First-principles data

## Ar + Ga system (two neutral atoms in free space), lowest electronic state found, relative to the separate atoms
scalar-relativistic r²SCAN results
remark: not checked against measurements
interaction energy (1.1 Å apart): 61.34 eV
interaction energy (1.2 Å apart): 41.43 eV
interaction energy (1.3 Å apart): 27.99 eV
interaction energy (1.4 Å apart): 18.99 eV
interaction energy (1.5 Å apart): 12.97 eV
interaction energy (1.6 Å apart): 8.936 eV